First-principles data

When a surface Ta atom (bonded to 10 Ta, and to O and C of the adsorbate; 0.1 Å above the adsorbate-free surface's top heavy atom; one of 5 alike) beside reacted W(CO)6 (split into C5O5W (on Ta) and CO (on Ta)) on clean (110) surface of tantalum (adsorbate coverage of 0.81 per nm²) is calculated with RPBE ΔSCF on r2SCAN+rVV10 geometries (remark: its lab check passed, but had no case like this; other products may be lower), the Ta 4f7/2 binding energy (referenced to the Fermi level, calibrated to one measured line) is 22.26 eV and the XPS chemical shift of Ta 4f7/2 from the substrate component is 0.69 eV. We ran HSE06 on r2SCAN geometries on InAs (F-43m) with Sn on 3.12% of the As sites (5.6×10²⁰ cm⁻³) (periodic array of neutral dopants, at the undoped r2SCAN+rVV10 lattice, no spin-orbit coupling) (remark: not checked against measurements) and found that its ⟨E⟩ of the Sn p level in the valence band w.r.t. the valence band top is -0.72 eV, its bottom of the Sn p level in the valence band (above the valence band edge) is -0.72 eV, its tin p band top in the valence band above the valence band edge is -0.72 eV, its Sn p-level occupancy in the valence band is 100 % and its share on Sn of the Sn p level in the valence band is 25 %. When a recoiling In atom in InGaAs2 (CuAu-ordered zinc blende structure, bonded to 4 As, 144-atom cell at 0 K, kicked along [-0.48 -0.73 1], 14° from pointing at a bonded neighbour, on a line that passes 0.6 Å from the As atom 2.5 Å ahead, one trajectory after a recoil of 10.9 eV) is calculated with r2SCAN molecular dynamics, the PKA kinetic energy at t = 76.12 fs is 0.56 eV, the PKA kinetic energy at t = 113.61 fs is 0.39 eV, the PKA kinetic energy at t = 166.11 fs is 0.05 eV, the PKA kinetic energy at t = 248.61 fs is 0.33 eV, the PKA kinetic energy at t = 376.11 fs is 0.21 eV and the PKA kinetic energy at t = 556.11 fs is 0.29 eV. We ran HSE06 on Re on Si's site in 4H-SiC [P63mc] (4H polytype, charge +1, spin 1, on the quasi-cubic site of Si, about C3v symmetry, nucleus: Si with 4 C at 1.88 to 1.90 Å, 3.16 Å from the atom with the most spin, mean of 9 alike) (remark: the isotropic part lacks core polarization) and found that its ²⁹Si isotropic hf coupling (Axx + Ayy + Azz)/3 is -24.4 MHz and its b(²⁹Si) (A∥ = a + 2b) is -2.18 MHz.